First-principles data

Crystal & Case & Functional & Remark & Ground-state QTAIM charge of Zr [e] & Atoms-in-molecules (AIM) charge on Zr with the core vacancy present and its charge counted [e] \\
\hline
clean monoclinic ZrO$_{2}$($\bar{1}$11) surface & surface Zr atom (bonded to 6 O, and to N of the adsorbate; 0.8 Å below the adsorbate-free surface's top heavy atom) beside intact adsorbed SiMe3(NHSiMe3), areal coverage of 0.75 per square nanometer & r2SCAN on r2SCAN+rVV10 geometries & at best metastable, as a reacted form is lower & 2.64 & 2.68 \\